* TaHf4C2N3 (#166), (0001) plane strained biaxially by +0.8%: PBEsol cell length a 3.213 Å, lattice parameter c 38.69 Å, crystal density 13.84 g/cm3, nearest-neighbor distance averaged over all atoms 2.249 Å, minimum distance from N to its nearest neighbors 2.247 Å, largest N–ligand distance in the first coordination shell 2.300 Å
* KTi2CP (#99), (110) plane strained biaxially by -2.25%: PBEsol elastic strain energy 8.249 meV atom⁻¹, direction-averaged in-plane stress σip (positive for tension) -2.824 GPa
* Ti4PdNi3Si4 (Pm): MACE-MPA-0 (machine-learned potential) lowest zone-center optical phonon frequency (negative if imaginary) 120.8 cm^-1
* BiTeI, sheet: PBE (remark: without LO-TO splitting) highest optical phonon frequency at Γ 147 cm^-1
* TiSnS4 (#74), ε_[010] = -1%, uniaxial: LDA cell volume per atom 20 Å³ per atom
* TiCuAl2 (#65), cell parameters taken from TiTaAl2: WC mean density of states in a window of roughly ±0.2 eV centred on EF 0.743 states/eV per atom, mean Fermi speed 3.585 10⁵ m/s, highest spin magnetic moment among all atomic sites 0.000 Bohr magnetons
* scacchite (MnCl2) (R-3m): PBE+D2 (remark: not the ground state) theoretical Eg 1.6 eV
* alpha-titanium (#194), ε_[0001] = +2.25%, uniaxial: PET-OMAD-S (machine-learned potential) lowest zone-center optical phonon frequency (negative if imaginary) 122.0 cm^-1
* WMoS3Se (#156), (0001) plane strained biaxially by -1.6%: GFN1-xTB (tight binding) (remark: doubtful: it relaxed to a cell whose proportions differ from the given one's by over 8%) theoretical smallest valence-to-conduction band gap at the same k-point 0.985 eV
* Ba2ZrPbO6 (#123): PBEsol crystal density 7.338 g/cm3, nearest-neighbor distance averaged over all atoms 2.271 Å, cell length a 4.238 Å, lattice parameter c 8.431 Å, mean distance between the zirconium site and the 6 closest atoms 2.098 Å
* ordered MoS0.5Se1.5, two-dimensional (2D) nanosheet: r²SCAN+rVV10 theoretical smallest valence-to-conduction band gap at the same k-point 1.611 eV
* TiNbSi4 (#38), ε_[001] = +3%, uniaxial: PBEsol cell length a 3.558 Å, unit-cell edge length b 3.502 Å, lattice parameter c 13.99 Å, crystal density 4.824 g/cm3, nearest-neighbor distance averaged over all atoms 2.498 Å, minimum distance from Ti to its nearest neighbors 2.565 Å